Simulation summary

Compound; Space group; Method; E_f [eV atom⁻¹]; experiment
TbPdAu₆; Fm3̄m, No. 225; DFT (r2SCAN); -0.3; -
MnSiO₃; R3̄, No. 148; r2SCAN+U; -2.6; MnSiO3 (P-1): formation enthalpy -1320.9 kJ/mol (298 K)
CsOsO₃F₃; P1̄, No. 2; r2SCAN+rVV10; -1.9; -
FePd₂Au; P4/mmm, No. 123; DFT (r2SCAN); -0.1; -
TlFeO2; R-3c; r2SCAN+U; -1.4; -
MnTiN₂; P4/mmm, No. 123; DFT (r2SCAN); -1.3; -
TiOF₂; R3̄, No. 148; DFT (PBEsol); -3.3; -
Fr₂NaAcCl₆; P3̄m1, No. 164; hybrid DFT (HSE06); -2.3; -
Sc₂Pb; P4/nmm, No. 129; DFT (r2SCAN); -0.5; -
CsRbO; Pnma, No. 62; DFT (r2SCAN); -1.1; -
TaBe₄C₃; R3̄m, No. 166; r2SCAN+rVV10; -0.4; -
Ti₃Ni₃GaSi₂; P6̄2m, No. 189; DFT (PBE); -0.7; -